[rev-vdW-DF2] loss of one Cl atom from adsorbed SiCl2CH3 to the surface, forming SiClCH3* and Cl*, on Si-terminated TiSi2 (C54) (111): Si-Cl bond length in the transition state (breaking bond) = 2.92 Å, TS imaginary mode frequency with a frozen slab (absolute value) = 28 cm⁻¹, Q_ads^TS (Bader, net) = -0.73 e, E_ZPE(TS) − E_ZPE(IS) = -0.02 eV
[rev-vdW-DF2] loss of one Cl atom from adsorbed Si2Cl6 to the surface, forming SiCl2SiCl3* and Cl*, on Si-terminated CoSi2(111): Si-Cl bond length in the transition state (breaking bond) = 2.25 Å, TS imaginary mode frequency with a frozen slab (absolute value) = 62 cm⁻¹, Q_ads^TS (Bader, net) = -0.28 e, E_ZPE(TS) − E_ZPE(IS) = -0.03 eV
[rev-vdW-DF2] dissociation of adsorbed SiCl2 into adsorbed SiCl and Cl on Ni/Si-terminated NiSi(010) (b < a < c setting) (remark: the surface itself rearranges): Si-Cl bond length in the transition state (breaking bond) = 2.30 Å, TS imaginary mode frequency with a frozen slab (absolute value) = 43 cm⁻¹, Q_ads^TS (Bader, net) = -0.14 e, E_ZPE(TS) − E_ZPE(IS) = -0.02 eV